DFT results

compound & symmetry & case & theory & ∫(ρ↑ − ρ↓) dV over the atom's Voronoi cell [electrons] \\
\hline
IGZO & P2/m & Pt_Ga defect, Ga and Zn ordered in rows, charge 0, spin 1/2, about Cs symmetry, nucleus: Pt with 5 O at 2.02 to 2.18 Å, part of the defect and with the most spin & PBEsol on HSE06 geometries & 0.507 \\